Calculated properties

r²SCAN on r²SCAN+rVV10 geometries run on bare AlN(10-10) surface, surface N atom (bonded to 3 Al, and to Ti of the adsorbate; level with the adsorbate-free surface's top heavy atom) beside the adsorbed product of the step Ti(NMe2)4 → Ti(NMe2)3* + NMe2*, surface coverage 1.08 nm⁻² (remark: the product may have lower forms) finished: net Bader charge of the nitrogen atom in the ground state = -2.13 e, q_Bader(N) with the core hole (hole charge included) = -1.66 e